Task: estimate the r²SCAN+rVV10 result for the reaction B-N + H2 → B-H + H-N of one molecule with one B-N bond in amorphous SiBCN containing 8 atomic percent hydrogen (modeled as Si28B24N54C8H10) (at one 1.44 Å bond picked for a low product, with the attacked B bonded to 2 N and 1 C, and the leaving N to 1 H and 2 B at angles of 104° and 114° to the bond, with the molecule beside it, before it reacts) (remark: the glass is a bond-switching model).
Answer: interatomic distance from the attacked B center to the leaving-group N 1.44 angstrom, B···H separation of the attacked centre and the guest molecule's attacking atom 2.67 angstrom, distance between the molecule's attacking and transferred hydrogen atoms 0.75 angstrom and leaving N–transferred H separation 3.35 angstrom